Computed values

hexagonal Ti6SiSb in P-6m2, at a pressure of 7.5 GPa
functional: GGA-PBEsol
density of states N(E) averaged over approximately EF ± 0.2 eV: 1.057 states/eV per atom

cubic AlFe3Si in Pm-3m
functional: LDA
remark: doubtful
density of states N(E) averaged over approximately EF ± 0.2 eV: 0.657 states/eV per atom
spin polarisation near the Fermi level: -20.68 %